MnRu3 (Pmmn), (100) surface, 8.3 Å film by TASK (remark: doubtful) => net magnetization 0.45 μ_B/atom
Ir3Co, (100)-oriented film, about 8 Å thick, with iron in place of the outermost cobalt by HSE06 (remark: doubtful) => net magnetization 0.94 μ_B/atom
CoRh4 (I4/m) by r²SCAN => net magnetization 0.71 μ_B/atom
IrNiO4 (P2/c) by PBEsol => net magnetization 0.06 μ_B/atom
MnPdS2 (R-3m), (10-10) face, 3.6 Å thick film by HISS => net magnetization 0.85 μ_B/atom
PbMn2Cl6 (P-31m), (11-20) surface, 9.7 Å film by HSE12s => net magnetization 1.11 μ_B/atom
vanadyl molybdate (P4/n) by BEEF-vdW (remark: doubtful) => net magnetization 0.14 μ_B/atom
Ti4NiZn (P4/mmm), (110) face, 6.3 Å thick film by PBEsol => net magnetization 0.36 μ_B/atom
CoAl5 (P-3m1), (10-10) face, 12.1 Å thick film by PBEsol+SOC => net magnetization 0.07 μ_B/atom
manganese ditelluride (P-3m1), 2D sheet, number of layers: 1 by LDA => net magnetization 0.77 μ_B/atom
MnRh2Ga (Fm-3m), (110) face, 6.3 Å thick film by LDA => net magnetization 1.02 μ_B/atom
Co2NiCu2 (R-3m) by vdW-DF2 => net magnetization 0.77 μ_B/atom